We ran BEEF-vdW on the (11-20) surface of Pd2Cu7 in P-31m (9.0 Å film) (remark: doubtful: it includes the strain energy of another functional's geometry) and found that its surface energy γ is 1.4 J/m².
When the (100) surface of CoPdSi in P4/nmm (14.0 Å film) is calculated with DFT-PBEsol, the surface energy γ is 2.2 J/m².
When the (11-20) facet of Na2TaVSe4 in P-6m2 (8.6 Å thin film) is calculated with vdW-DF (remark: doubtful: it includes the strain energy of another functional's geometry), the surface energy γ is 0.6 J/m².
We ran DFT-PBEsol on the (001) facet of ZrCuGe in Pnma (7.3 Å thin film) and found that its surface energy γ is 2.3 J/m².